DFT results

Crystal & Functional & Remark & Distance to the nearest N atom (at the easiest hop's saddle) [Å] & Height above the clean surface's outermost atom (at the easiest hop's saddle) [Å] & Bader charge (at the easiest hop's saddle) [e] & Magnitude of its Hirshfeld spin moment (at the easiest hop's saddle) [μB] \\
\hline
single B adatom on uncoated ZrN(100) & r2SCAN+rVV10 & the program warned about an electronic state & 2.31 & 1.56 & -0.62 & 0.00 \\